According to PBEsol with the coupling to phonons, CaPd3 (Pm-3m) has a γ of 9.81 mJ/(mol K²).
According to PBEsol with the coupling to phonons, cubic MgZr2Re (Fm-3m) has a γ of 8.44 mJ/(mol K²).